α-cristobalite SiO2(101) with 4.9 single silanols per nm², reaction O-Zr(C5H5)(NMe2)2* + NH2 → O-Zr(C5H5)(NMe2)(NMeCH2)* + NH3 (hydrogen abstraction by a radical; following O-H* + ZrCp(NMe2)3 → O-Zr(C5H5)(NMe2)2* + HNMe2; the grafted Zr is bonded to one O of the surface), 1.63 nm² cell | RPBE//r2SCAN+rVV10 (remark: not checked against measurements; depends by tenths of an eV on whether the radical is hydrogen-bonded; depends on whether the radical takes a hydrogen bond) | Ea (from the adsorbed state) 0.03 eV | energy of the transition state with respect to the infinitely separated reactants -0.04 eV | E(TS) − E(adsorbed products) 1.17 eV | overall energy barrier including desorption (largest rise from any state to a subsequent one) 0.28 eV
H-passivated Si(100)-2×1 with each dimer atom bonded to one H, reaction Si-H* + Si(nPr)(OMe)3 → Si-OMe* + SiH(nPr)(OMe)2 (Si(nPr)(OMe)3 = trimethoxy(propyl)silane), 1.18 nm² supercell | HSE06-D3(BJ)//r2SCAN+rVV10 (remark: r2SCAN+rVV10 missed its lab check on barriers) | Ea from the adsorbed state 1.28 eV | apparent activation energy relative to the separated reactants 0.65 eV